Calculated properties

r²SCAN+rVV10 gives the (0001) face of Ge2P2S6 (No. 148) a semilocal EA of 4.27 eV and a semilocal ionization energy of 5.80 eV.
r²SCAN+rVV10 predicts that the (0001) face of RbHg(NO3)Cl2 (No. 194) has a semilocal EA of 2.71 eV and a semilocal ionization energy of 6.49 eV.
r²SCAN+rVV10 gives the (001) face of monoclinic Sr2SiO4 (remark: about 1.3 eV more on a face of like energy) a semilocal EA of -0.91 eV and a semilocal ionization energy of 4.51 eV.
r²SCAN+rVV10 predicts that the (10-14) face of Na8Si7O18 (No. 166) (remark: a learned potential puts a cut that couldn't be used 1.67 J/m² lower) has a semilocal EA of 1.03 eV and a semilocal ionization energy of 6.38 eV.
r²SCAN+rVV10 gives the (010) face of sanmartinite (ZnWO4) a semilocal EA of 4.11 eV and a semilocal ionization energy of 7.37 eV.
r²SCAN+rVV10 predicts that the (001) surface of Ag2Ga2TeSe3 (C2) has a semilocal EA of 4.63 eV and a semilocal ionization energy of 5.45 eV.
r²SCAN+rVV10 predicts that the (11-2) surface of La6Ga11TaO28 (C2) has a semilocal EA of 2.49 eV and a semilocal ionization energy of 6.73 eV.
r²SCAN+rVV10 gives the (01-120) face of ordered CdSe0.2S0.8 (No. 160) a semilocal EA of 4.73 eV and a semilocal ionization energy of 5.94 eV.